DFT results

crystal, symmetry, case, functional, remark, result
Ag5Cu2, C2/m, "neutral Ag interstitial, 35-atom cell", r²SCAN+SOC, -, density of states within about 0.4 eV of the Fermi level 0.272 states/eV per atom
Ca2AgCu4As3, P-4m2, "neutral Ca vacancy, 30-atom cell", AM05, -, density of states within about 0.4 eV of the Fermi level 0.302 states/eV per atom
Ba4MgAg2, No. 194, "neutral antisite Mg on the Ag sublattice (Mg_Ag), periodic cell with 42 atoms", hybrid DFT (HSE06), -, density of states within about 0.4 eV of the Fermi level 0.827 states/eV per atom
NbMoS2Se2, No. 6, "neutral missing S atom (v_S) (site 3 of 4), periodic cell with 24 atoms", hybrid DFT (HSE06), -, density of states within about 0.4 eV of the Fermi level 0.320 states/eV per atom
Ti2TaVO8, No. 44, -, DFT (PBEsol), -, density of states within about 0.4 eV of the Fermi level 0.380 states/eV per atom; spin polarisation near the Fermi level 75.60 %; shear modulus (Hill average) 106.2 GPa; Young's modulus (Hill average) 276.3 GPa; largest spin moment on one atom 1.311 μB; Poisson's ratio (Hill average) 0.300
TaMo3Se6Te2, No. 1, "neutral Mo interstitial (Mo_i), periodic cell with 24 atoms", DFT (LDA), "doubtful: the cells may differ in a second way, such as a distortion that only some of them made, so their differences needn't come from the stated change", density of states within about 0.4 eV of the Fermi level 0.309 states/eV per atom
Ba2Ir2BSn2, No. 12, "Sb substitutional on Sn (Sb_Sn), site fraction 1/8", r²SCAN+rVV10, -, density of states within about 0.4 eV of the Fermi level 0.394 states/eV per atom
CaNi2RuO6, No. 146, "neutral He interstitial defect (He_i), periodic cell with 40 atoms", DFT (r2SCAN), doubtful, density of states within about 0.4 eV of the Fermi level 0.226 states/eV per atom; spin polarisation near the Fermi level 21.10 %; net spin moment of the cell 24 μB